DFT-r2SCAN run on TlSbO4 (space group P21/c) finished: electronic permittivity by r2SCAN = 5.31
DFT-HSE06 run on O3SrZn2 (space group #36) finished: net moment = 0.0 μB/atom
AMSET (on r2SCAN's bands) run on BaGeO6Te (space group #188) finished: mobility of electrons in the photodiode = 28.8 cm²/(V s), mobility of holes in the photodiode = 3.3 cm²/(V s)
DFT-HSE06 run on AgLaO2 (space group #166) finished: calculated band gap = 4.2 eV